DFT results

TiWB2 (Pmc2_1, orthorhombic) | DFT (r2SCAN) | 44 component of the elastic stiffness tensor in Voigt notation: 234 GPa | 55 component of the elastic stiffness tensor in Voigt notation: 281 GPa | 66 component of the elastic stiffness tensor in Voigt notation: 231 GPa
SrPtSb (P6_3/mmc, hexagonal) | r²SCAN+rVV10 | bulk modulus B0: 71 GPa